Calculations on rhombohedral HgZnO<sub>2</sub>(11-20) in R-3m, #166 (8.0 Å film) with PBEsol yield a surface formation energy of 0.48 J m⁻². With EAM (force field), we obtain for monoclinic FeCo<sub>2</sub>Pt<sub>5</sub>Ni<sub>2</sub>(110) in P2/m, #10 (9.2 Å film) a surface formation energy of 2.72 J m⁻². With BEEF-vdW, we obtain for a (001) slab of orthorhombic dihafnium nitride (Hf<sub>2</sub>N) in Pnnm, #58 (6.4 Å film) (remark: doubtful: it includes the strain energy of another functional's geometry) a surface formation energy of 2.42 J m⁻². With HSE06, we obtain for rhombohedral Au<sub>2</sub>Sn<sub>3</sub>(11-20) in R-3c, #167 (10.9 Å film) (remark: doubtful: it includes the strain energy of another functional's geometry) a surface formation energy of 0.67 J m⁻². Calculations on the (11-20) surface of CoAs2O6 in P-31m (9.6 Å film) with HSE06 (remark: not the ground state) yield a surface formation energy of 1.24 J m⁻². With r²SCAN, we obtain for monoclinic PtTe<sub>5</sub>(100) in P2/m, #10 (20.4 Å film) a surface formation energy of 0.25 J m⁻². Calculations on the (100) surface of RuO2 in C2/m (20.7 Å film) with r2SCAN+rVV10 yield a surface formation energy of 1.52 J m⁻². With r²SCAN, we obtain for trigonal BaYPd<sub>2</sub>Ga<sub>2</sub>(11-20) in P-3m1, #164 (6.8 Å film) a surface formation energy of 1.02 J m⁻².